We ran r2SCAN on tin-doped HfO2 in the polar Pca2_1 phase, Sn on 6.25% of cation sites ((001) film at +2% biaxial strain, one quasi-random Hf30Sn2O64 cell, uniform polarization reversal with oxygen crossing the cation planes, through Pbcm) (remark: the same calculation in r2SCAN+rVV10 missed its lab check; real films switch at far lower fields) and found that its intrinsic coercive field from max. dE/dP along the path, forward switching is 17.8 MV/cm and its ideal coercive field from the steepest point of the switching energy profile, backward is 17.8 MV/cm.